Simulation summary

At the PET-MAD-S 1.6 (machine-learned potential) level, SnZn3TeSe3 in No. 6 shows a bulk modulus of 41 GPa.
At the DFT (PBEsol) level, Sc4CO in No. 10 shows a bulk modulus of 94 GPa.
Experiment gives SrCO3 (strontianite (aragonite type), Pnma) a bulk modulus of 59 GPa (single crystal, 298 K, adiabatic, aggregate from single-crystal stiffnesses, Brillouin spectroscopy). According to SevenNet-l3i5 (machine-learned potential), SrCO3 (strontium carbonate) in No. 40 has a bulk modulus of 45 GPa.
At the DFT (PBEsol) level, SrCa2NAs in No. 123 shows a bulk modulus of 60 GPa.
According to SevenNet-0 (machine-learned potential), Na2TaNb5O16 in P1 has a bulk modulus of 88 GPa.
According to hybrid DFT (HSE06), SnGeTe in No. 129 has a bulk modulus of 33 GPa.
At the MACE-MPA-0 (machine-learned potential) level, CsNaMg2As2 in P4mm shows a bulk modulus of 21 GPa.
According to HSE06+D3(BJ), VNIF3 in P-1 has a bulk modulus of 17 GPa.
At the MACE-MPA-0 (machine-learned potential) level, Gd3ScN in No. 221 shows a bulk modulus of 69 GPa.
According to PET-MAD-S 1.6 (machine-learned potential), HfZr3Ga4Sb4 in No. 107 has a bulk modulus of 82 GPa.
At the PET-OMAD-S (machine-learned potential) level, Sr4GeS5 in No. 139 shows a bulk modulus of 55 GPa.
According to hybrid DFT (HSE06), Ta2WCu in No. 225 has a bulk modulus of 220 GPa.